First-principles data

With r2SCAN+D3(BJ)-ATM, we obtain for AgZn4 (110) (I4/m) (13.0-Å-thick slab) an electron work function of 4.26 eV.
Calculations on Y6Bi3TeSe2 (010) (C2/m) (6.4-Å-thick slab) with DFT-HSE06 yield an electron work function of 3.22 eV.
Calculations on Zr2PtSi2 (100) (P4/mbm) (12.7-Å-thick slab) with DFT (LDA) yield an electron work function of 3.84 eV.
Calculations on YRhPO (100) (P4/nmm) (7.8-Å-thick slab) with r2SCAN+rVV10 yield an electron work function of 4.11 eV.
With DFT-PBEsol, we obtain for MgAg2Zn (110) (Fm-3m) (6.8-Å-thick slab) an electron work function of 4.27 eV.
With DFT-r2SCAN, we obtain for the (10-10) surface of WCo5 (P-62m) (15.1 Å film) (remark: doubtful) an electron work function of 4.53 eV.
With r2SCAN+rVV10, we obtain for ScTi5Co6 (001) (Immm) (18.9-Å-thick slab) (remark: doubtful) an electron work function of 4.35 eV.
Calculations on the (110) surface of Ti4IrCu (P4/mmm) (8.5 Å film) with DFT (LDA) yield an electron work function of 3.78 eV.
Calculations on Y2IrSi (010) (Amm2) (10.3-Å-thick slab) with TASK yield an electron work function of 3.43 eV.
Calculations on BaNi3 (11-20) (R-3m) (12.2-Å-thick slab) with r2SCAN+rVV10 yield an electron work function of 3.04 eV.
With DFT-r2SCAN, we obtain for In5P2Sb3 (010) (Immm) (8.7-Å-thick slab) an electron work function of 4.64 eV.
With HISS, we obtain for ScAu2Zn (110) (Fm-3m) (9.2-Å-thick slab) (remark: doubtful) an electron work function of 4.06 eV.